Simulation summary

We ran r²SCAN+rVV10 on a C atom (bonded to 3 H and N; one of 4 alike) of intact adsorbed SiMe2(NMe2)2 on surface of dried amorphous SiO2, with exposed Si atoms under strain and 1.4 free OH per square nanometre (coverage 0.69 per nm²) (remark: one small patch, and a learned potential made the glass; the surface is metastable, as it has a lower form) and found that its shortest C–H bond is 1.08 angstrom, its maximum C–H bond length is 1.09 angstrom, its length of the C–N bond is 1.51 angstrom and its height h above the top non-H atom of the adsorbate-free slab is 0.5 angstrom.
When a C atom (bonded to 2 H, C and Ru) of intact adsorbed RuCpEt(CO)2 on Ru(0001) surface with a 1/4 ML p(2×2) oxygen adlayer in hcp hollow sites (coverage 0.99 per nm²) is calculated with r²SCAN+rVV10 (remark: at best metastable, as a reacted form is lower), the shortest C–H bond is 1.08 angstrom, the maximum C–H bond length is 1.09 angstrom, the d(C–C) is 1.51 angstrom, the length of the C–Ru bond is 2.22 angstrom and the height h above the top non-H atom of the adsorbate-free slab is 2.6 angstrom.
When a C atom (in C2H5; bonded to 3 H and C) of reacted GaEt3 (split into C4H10Ga (on O) and C2H5 (on Mo)) on O-covered Mo(110) (0.50 ML, threefold sites, 2×1) (coverage 0.89 per nm²) is calculated with r²SCAN+rVV10 (remark: other products may be lower), the shortest C–H bond is 1.09 angstrom, the maximum C–H bond length is 1.10 angstrom, the d(C–C) is 1.52 angstrom and the height h above the top non-H atom of the adsorbate-free slab is 1.7 angstrom.